Simulation summary

With HISS, we obtain for a Ga dangling bond (backed by three N) with added NH2 near the interface of SiO2 on the polar faces of Al0.25Ga0.75N (0.6 Å into the Al0.25Ga0.75N from interface 1, the metal face, (0001), of Al0.25Ga0.75N against SiO2) (remark: one site in one model; a lower structure may be missing; the passivant also bonds to other atoms; its depth differs with its charge; the same calculation in HSE06 missed its lab check) a transition level above valence band of Al0.25Ga0.75N (+2/0) of 1.00 eV. With r2SCAN meta-GGA, we obtain for interstitial H near the Al2O3/Al0.25Ga0.75N(0001) interface (a-Al2O3/Al0.25Ga0.75N(0001) (Ga face) interface 1, 4.8 Å into the a-Al2O3, 1 O bonded at q = +1, 1 Al bonded at q = -1) (remark: one site in one model; the same calculation in HSE06 missed its lab check) a transition level above valence band of Al0.25Ga0.75N (+1/-1) of 2.64 eV.